CuCrO4 (Cmcm) by HSE06, on the structure from r²SCAN+U, of the electrons alone, at long wavelengths => optical birefringence 0.255, index of refraction (n) 2.090
zinc beryllium oxide ZnBeO2 (I-42d), temperature: 300, mass of: Zn, mass: 9.0 by Boltzmann equation in r²SCAN, with Zn's mass set to 9 => directionally averaged κL at room temperature from the r2SCAN phonon BTE with one element's mass altered 77.25 W/(m K), phonon thermal conductivity κph in the highest-κ direction at room temperature, from the Boltzmann equation with r2SCAN and a modified mass for one element 80.31 W/(m K), smallest principal component of the lattice thermal conductivity tensor at room temperature from the Boltzmann transport equation with r²SCAN and a modified mass for one element 71.12 W/(m K), r2SCAN-BTE phonon thermal conductivity anisotropy factor (highest/lowest direction) at room temperature after changing the atomic mass of one element 1.13, direction-averaged κL at room temperature without isotope scattering (r2SCAN phonon BTE, modified atomic mass for one element) 78.59 W/(m K), mean relative phonon linewidth at room temperature (BTE, r2SCAN, one element's mass changed) 0.39 %